Computed values

DFT-r2SCAN predicts that BaO$_{4}$(010) in P2$_{1}$/c (O-terminated, with O and Ba beneath) has a vertical relaxation of surface oxygen (negative towards the centre of the slab) of 0.03 angstrom.
DFT-HSE06 predicts that a random alloy of InP$_{0.756}$As$_{0.244}$ in F-43m has a theoretical band gap of 1.2 eV.
r2SCAN with HSE06 band edges gives O vacancy in SrB2O4 in Pbcn (site 8d at 0.09 0.24 0.59) a zero-phonon line (ZPL) for electron capture at q = +1 of 3.42 eV, a Franck–Condon relaxation energy on electron trapping by the +1 charge state of 1.41 eV, an average phonon energy for electron capture in charge state +1 of 96 meV, a lower-bound estimate of the Huang–Rhys parameter S for electron trapping in charge state +1 of 14.7, a classical nonradiative multiphonon (NMP) barrier for electron capture in charge state +1 of 0.71 eV and an emission peak energy for radiative electron capture in charge state +1 of 2.01 eV.
r2SCAN with HSE06 band edges gives Ho on Ca's site in Ba3CaSi2 in Ibam (in the growth that favours it most) (remark: further charges may be stable) a ΔH$_{f}$ (E$_{F}$ = E$_{VBM}$ + E$_{g}$/2) of -0.09 eV.
DFT-r2SCAN gives a neutral Zn vacancy defect in orthorhombic ZnSiN$_{2}$ (Zn-rich conditions) a ΔE$_{f}$ without atomic relaxation of 5.65 eV and a total magnetic moment change ΔM of 2 μB.
DFT-r2SCAN gives CsCl-type ZnAg(110) (ZnAg-terminated, with ZnAg beneath) a specific surface energy of 1.0 J m⁻².
DFT-HSE06 gives the vacancy-H pair (v$_{\mathrm{Te}}$–H$_{\mathrm{i}}$) in ZnTe (remark: v_Te–H_i can rearrange into a lower defect; shallow levels aren't counted) a max. stable charge state of 1 e.
DFT-r2SCAN predicts that YCa$_{4}$S$_{5}$(110) in I4/mmm (YCa4S5-terminated, with YCa4S5 beneath) has a WF of 2.1 eV.
DFT-HSE06 gives the C-Mg pair (C$_{\mathrm{Si}}$–Mg$_{\mathrm{Si}}$) in beta-Si$_{3}$N$_{4}$ a transition level ε(0/−) measured from the VBM of 2.04 eV, a transition level ε(0/−) measured down from the CBM of 3.73 eV, a transition level ε(−/2−) measured from the VBM of 2.20 eV and a transition level ε(−/2−) measured down from the CBM of 3.58 eV.
DFT-r2SCAN predicts that a random alloy of Zn$_{0.875}$Cu$_{0.125}$WO$_{4}$ in P2/c has an average nearest-neighbor distance d(Zn–O) of 2.11 angstrom and an average nearest-neighbor distance d(Cu–O) of 2.08 angstrom.
DFT-HSE06 predicts that a Cl atom occupying an O lattice site in laurionite-type PbOHI has a transition level ε(+/−) measured from the VBM of 2.11 eV and a transition level ε(+/−) measured down from the CBM of 1.57 eV.
RPA+ on HSE06's orbitals gives As migration by the interstitial mechanism in ZnSe (zinc-blende, charge -1) (remark: In r2SCAN, at the highest saddle, a mostly filled level lies 0.18 eV above the host's conduction edge, so with that method's gap the defect may not hold this charge there; this method missed its lab check) a migration barrier in all three dimensions of 0.78 eV.
DFT-r2SCAN gives a neutral La vacancy defect in TlAu$_{3}$Mg$_{2}$La$_{3}$ in Amm2 (lattice site 2a (0 0 0), μ_La at the La-rich limit) an E$_{form}$ of 2.7 eV.
r2SCAN+rVV10 with HSE06 band edges predicts that a S vacancy defect in Cd(CH$_{4}$N$_{2}$S)$_{2}$(SCN)$_{2}$·2H$_{2}$O in P-1 (2i site, fractional coordinates 0.24, 0.66, 0.04, in equilibrium with the competing phases the host would decompose into) (remark: further charges may be stable) has a ΔH$_{f}$ (E$_{F}$ = E$_{VBM}$ + E$_{g}$/2) of 1.33 eV.
r2SCAN+rVV10 with HSE06 band edges predicts that a Sm atom occupying a Ge lattice site in alpha-GeS (at the allowed chemical potentials that minimize its formation energy) (remark: further charges may be stable) has a defect formation energy at the valence band maximum (q = +1) of 0.26 eV and a defect formation energy at the valence band maximum (q = 0) of 1.92 eV.
DFT-HSE06 predicts that a (301) slab of kyawthuite (BiSbO$_{4}$) in C2/c (BiSbO$_{4}$-terminated, with BiSbO$_{4}$ beneath, from the bulk band edges) has an electron affinity (EA) of 4.4 eV.